Calculated properties

rev-vdW-DF2 run on Sc2Ge2Te5 (P-3m1), P-3m1 ordering, 14% unlike pairs finished: density of states within about 0.4 eV of the Fermi level = 0.213 states/eV per atom, energy relative to the P-3m1 order with 29% unlike pairs = -10.34 meV/atom
r2SCAN meta-GGA run on Hf3CN2 (P21/m) finished: density of states within about 0.4 eV of the Fermi level = 0.242 states/eV per atom
DFT (PBE) run on filled skutterudite LaFe4P12 finished: density of states within about 0.4 eV of the Fermi level = 0.309 states/eV per atom
WC run on MnFeNi6 (P4/mmm), at 5 GPa finished: density of states within about 0.4 eV of the Fermi level = 0.897 states/eV per atom, spin polarisation near the Fermi level = -15.20 %, largest spin moment on one atom = 3.032 μB
r2SCAN meta-GGA run on HfMoC (Pnma) finished: density of states within about 0.4 eV of the Fermi level = 0.494 states/eV per atom
DFT (PBE) run on Sc2OSeTe (P1) finished: density of states within about 0.4 eV of the Fermi level = 0.139 states/eV per atom
PBE+D3(BJ)-ATM+SOC run on HfZrVN3 (P3m1), with the lattice vectors of HfZrNbN3 finished: density of states within about 0.4 eV of the Fermi level = 0.523 states/eV per atom
DFT-LDA run on C36 NbCo2, at 5 GPa finished: density of states within about 0.4 eV of the Fermi level = 1.473 states/eV per atom
DFT (PBEsol) run on Hf6TaC7 (R-3m) finished: density of states within about 0.4 eV of the Fermi level = 0.191 states/eV per atom
RPBE run on ordered Sn1.5Ge0.5C (P63mc), -1.5% biaxial strain parallel to (11-20) finished: density of states within about 0.4 eV of the Fermi level = 0.170 states/eV per atom
DFT (PBE) run on Ni (Fm-3m), spins ferromagnetic (remark: doubtful: the average over energy may be far from the value at the Fermi level itself, and can even change the other way) finished: density of states within about 0.4 eV of the Fermi level = 1.530 states/eV per atom, spin polarisation near the Fermi level = -69.75 %
LAK run on Ti2NbMoS8 (C2/m) finished: density of states within about 0.4 eV of the Fermi level = 0.436 states/eV per atom
DFT (PBEsol) run on Pd4Au3Ag2Sn3 (P-3m1), -2.4% biaxial strain parallel to (11-20) finished: density of states within about 0.4 eV of the Fermi level = 0.384 states/eV per atom, energy relative to the unstrained cell = 11.74 meV/atom, mean in-plane stress, positive in tension = -4.929 GPa
rSCAN run on Li2MnTa3O8 (R3m), +1% uniaxial strain along [0001] finished: density of states within about 0.4 eV of the Fermi level = 0.274 states/eV per atom, spin polarisation near the Fermi level = 7.96 %, largest spin moment on one atom = 4.324 μB
DFT (PBE) run on AgCu2Sb (P3m1) finished: density of states within about 0.4 eV of the Fermi level = 0.371 states/eV per atom
MS2 run on ZrWMo4N6 (P3m1), at 8 GPa finished: density of states within about 0.4 eV of the Fermi level = 0.393 states/eV per atom